First-principles data

Calculations on a (010)-oriented monoclinic CuSi<sub>2</sub>N<sub>3</sub> surface (space group Cc) with r2SCAN meta-GGA yield a valence band maximum below the vacuum level of 4.67 eV.